Computed values

At the HSE06 hybrid DFT level, Pt2Ni2Ru3Rh (I4mm) shows an enthalpy of formation of 0.07 eV atom⁻¹.
According to PET-OMat-S (machine-learned potential), orthorhombic ordered InP0.2As0.8 (Imm2) (+2.25% biaxial strain in the (100) plane, other dimensions held) has a strain energy per atom of 10.52 meV atom⁻¹ and a half-trace of the in-plane stress tensor (compression negative) of 2.445 GPa.